At the r2SCAN+DMFT at 600 K with a fixed double counting, paramagnetic level, monoclinic MnV₃Hf₂H₂ (C2/m) (double counting: fixed, bands: r2scan, kelvin: 600) shows an E<sub>g</sub> (DMFT, paramagnetic) of 0.0 eV, a ratio of the DMFT effective mass to the band mass of 1.26, a Sommerfeld constant per formula unit calculated within DMFT of 8.7 mJ/(mol K²), a max. long-lived local moment m<sub>z</sub> (DMFT, PM phase) of 0.28 μ_B and a largest equal-time local moment ⟨m_z²⟩^(1/2) from dynamical mean-field theory (DMFT) of 2.09 μ_B.